DFT results

1. PdGaO₂ (P6₃/mmc, #194): SCAN+rVV10 mean density of states in a window of roughly ±0.4 eV centred on E_F 0.126 states/eV per atom